* interstitial O near the interface of amorphous Al2O3 on amorphous InGaZnO4, 5.3 Å into the amorphous InGaZnO4 from interface 2, bonded to 1 Ga + 1 O + 1 Zn at charge +2, bonded to 1 Ga + 2 In at charge -2: HSE06 (remark: one site in one model; the glass itself may hold the carrier; not converged with the cell's size; its depth differs with its charge; this method missed its lab check) transition level above valence band of amorphous InGaZnO4 (0/-2) 1.87 eV, transition level below conduction band of amorphous InGaZnO4 (0/-2) 0.75 eV, transition level above valence band of amorphous Al2O3 (0/-2) 1.79 eV, transition level below conduction band of amorphous Al2O3 (0/-2) 3.64 eV
* interstitial O near the a-SiO₂/a-InGaZnO₄ interface, 1.7 Å into the amorphous InGaZnO4 from interface 2, bonded to 1 O at charge +2, bonded to 1 Ga + 1 In + 1 Zn at charge -2: TASK (remark: one site in one model; a metastable level in HSE06; the glass itself may hold the carrier; not converged with the cell's size; the same calculation in HSE06 missed its lab check) transition level above valence band of amorphous InGaZnO4 (-1/-2) 0.76 eV